Ag substituting for Mo at the (112)[1-10] symmetric tilt grain boundary in C11b MoSi2 (4.89 solute atoms per nm²) was studied in DFT-r2SCAN (remark: the solute changed the boundary's structure), where its shortest Ag–Si interatomic distance equals 2.54 Å, its shortest Ag–Mo interatomic distance equals 3.05 Å, its Bader partial charge on the Ag solute equals -0.12 e and its change in grain boundary normal expansion with respect to the clean boundary equals 0.47 Å.

the aqueous cleavage of the Si-N bond of Si(OPO(OH)2)(OH)2-NHSiH3 (a cluster model of nitride in phosphoric acid) by water (associative route in pure H₂O, 3 explicit waters in addition to the reactants) was studied in ωB97M-V/C-PCM//B3LYP-D4 (remark: this method missed its lab check; the change with temperature is unreliable; ωB97M-V's Si-N barriers are far below those from measured etch rates), where its log10 k (Eyring, per bond, k in s⁻¹, 80 °C, pure water) equals 7.5 and its log10 k (Eyring, per bond, k in s⁻¹, 160 °C, pure water) equals 8.0.

The band of the antisymmetric C-H stretch of CH3 bonded to Si (4 modes per cell) at the reacting site after the step O-H* + SiMe3Cl → O-SiMe2Cl* + CH4 on low-cristobalite SiO2(101) (single-silanol coverage: 4.9 nm⁻²) (cell area 1.6 nm²) was studied in r2SCAN+rVV10 (remark: such values missed their lab check in r2SCAN+rVV10; the product may have lower forms), where its harmonic frequency ω of the band's lowest-frequency mode equals 3096 1/cm and its harmonic vibrational frequency of the band's highest mode equals 3120 1/cm.

Within ωB97M-V/C-PCM//B3LYP-D4, hydrolysis of the Si–N bond in the silicon nitride cluster model Si(NHSiH3)2F-NHSiH3 by water in aqueous solution (associative reaction in pure water with 3 more waters included explicitly, alternative to the lowest route found) (remark: this method missed its lab check; ωB97M-V's Si-N barriers are far below those from measured etch rates) is found to have a ΔG‡ at 25 °C (maximum rise in G from the reactants or any prior minimum) of 83.6 kJ mol⁻¹.